Calculated properties

We ran DFT (r2SCAN) on In3GaP4 [P-43m] and found that its lattice dilation term of the bandgap temperature coefficient at 300 K is -0.08 meV/K, its band gap shift due to zero-point lattice expansion is -26 meV and its ΔEg(300 K) from thermal expansion (incl. zero-point) is -35 meV.
When monocalcium aluminate (CaAl2O4) [P2_1/m] is calculated with DFT (r2SCAN), the lattice dilation term of the bandgap temperature coefficient at 300 K is -0.07 meV/K, the band gap shift due to zero-point lattice expansion is -19 meV and the ΔEg(300 K) from thermal expansion (incl. zero-point) is -30 meV.
We ran DFT (r2SCAN) on BaAg2SnS4 [I222] and found that its slope of Eg(T) at T = 300 K is -0.24 meV/K, its band gap ZPR is -96 meV, its band gap renormalization at 300 K is -135 meV, its change in band gap from 0 to 300 K is -39 meV and its mean ε∞ is 6.00.
We ran DFT (r2SCAN) on thorium(IV) phosphide (Th3P4) [I-43d] and found that its lattice dilation term of the bandgap temperature coefficient at 300 K is 0.04 meV/K, its band gap shift due to zero-point lattice expansion is 6 meV and its ΔEg(300 K) from thermal expansion (incl. zero-point) is 15 meV.
When Lu4Zr3O12 [P1] is calculated with DFT (r2SCAN), the slope of Eg(T) at T = 300 K is -0.79 meV/K, the band gap ZPR is -804 meV, the band gap renormalization at 300 K is -929 meV, the change in band gap from 0 to 300 K is -125 meV and the mean ε∞ is 4.30.
When iridium triantimonide (IrSb3) [Im-3] is calculated with DFT (r2SCAN), the slope of Eg(T) at T = 300 K is -0.26 meV/K, the band gap ZPR is -34 meV, the band gap renormalization at 300 K is -90 meV, the change in band gap from 0 to 300 K is -56 meV and the mean ε∞ is 19.50.
We ran DFT (r2SCAN) on aluminum monoxycarbide (Al2CO) [R-3m] and found that its explicit (electron-phonon) part of the temperature derivative of the energy gap at 300 K is -0.37 meV/K, its fixed-lattice el-ph contribution to ΔEg(ZPR) is -354 meV and its electron-phonon renormalization of the band gap at 300 K (fixed lattice) is -404 meV.
We ran DFT (r2SCAN) on chalcopyrite InGaAs2 and found that its lattice dilation term of the bandgap temperature coefficient at 300 K is -0.11 meV/K, its band gap shift due to zero-point lattice expansion is -24 meV and its ΔEg(300 K) from thermal expansion (incl. zero-point) is -41 meV.